rVV10 predicts that theophrastite (H2NiO2) has a net magnetization of 0.40 μB per atom.
PW91 predicts that K2NiO2 in I4/mmm, #139 (-3.6% biaxial strain parallel to (001)) has a net magnetization of 0.40 μB per atom.
r²SCAN gives Mo2F5 in C2/c, #15 (lattice fixed to that of Cr2F5) a net magnetization of 1.00 μB per atom.
AM05 gives fcc Co a net magnetization of 1.60 μB per atom. In experiments on it, the saturation moment per atom is 1.7 μB (fcc, bulk phase value).
PBE+U predicts that Ba3V4O9 in C2, #5 has a net magnetization of 0.50 μB per atom.
r²SCAN predicts that CoCu in P-6m2, #187 has a net magnetization of 0.91 μB per atom.
r²SCAN gives Ni3As2O8 in Cmce, #64 a net magnetization of 0.00 μB per atom.
PBE gives BaMnPSb in I4/mmm a net magnetization of 0.00 μB per atom.
PBEsol predicts that Fe3Co2Pt in Cmmm, #65 has a net magnetization of 2.03 μB per atom.
PBEsol gives K2MgNiF6 in Fm-3m, #225 (under 5 GPa pressure) a net magnetization of 0.20 μB per atom.
WC gives a two-dimensional structure of TiF3 (biaxial strain ε∥ = +1%) a net magnetization of 0.25 μB per atom.
PW91 gives Co3Au3Sb2 in P4mm, #99 a net magnetization of 0.42 μB per atom.